DFT results

When TlScSe$_2$ [P$\bar{3}$m1] (element: Tl) is calculated with r2SCAN+rVV10, harmonic, the frequency of the lowest optical phonon at the zone's centre by r2SCAN with dispersion forces (negative if imaginary) is 41 cm⁻¹, the highest phonon at Γ without the LO shift by r2SCAN is 273 cm⁻¹, the lowest phonon among the waves that double the cell (negative if imaginary) by r2SCAN is 26 cm⁻¹, the most imaginary phonon (negative, or 0 if there is none) by r2SCAN is 0 cm⁻¹, the top of the phonon spectrum by r2SCAN is 301 cm⁻¹ and the mean phonon frequency by r2SCAN is 122 cm⁻¹.